First-principles data

In$_{2}$Ag$_{2}$La in I4/mmm, no. 139 / TM / calculated bandgap 0.00 eV
delafossite cuprous aluminate in R$\bar{3}$m, no. 166 / DFT (PBEsol) / calculated bandgap 1.94 eV
CrMnAsP in P21, 2 + 2 superlattice / HSE12 / calculated bandgap 0.00 eV
cubic perovskite calcium zirconium oxide / AM05 / calculated bandgap 3.20 eV
Pd$_{3}$Co in I4/mmm, no. 139 / HISS / calculated bandgap 0.00 eV
gallium(II) selenide (GaSe), isolated sheet / HSEsol / calculated bandgap 2.68 eV
PbCsAs in R3m, no. 160 / DD-RSH-CAM / calculated bandgap 0.87 eV
AuAgTi$_{2}$ in P2/m, no. 10, periodic 4/4 multilayer / hybrid DFT (HSE06) / calculated bandgap 0.00 eV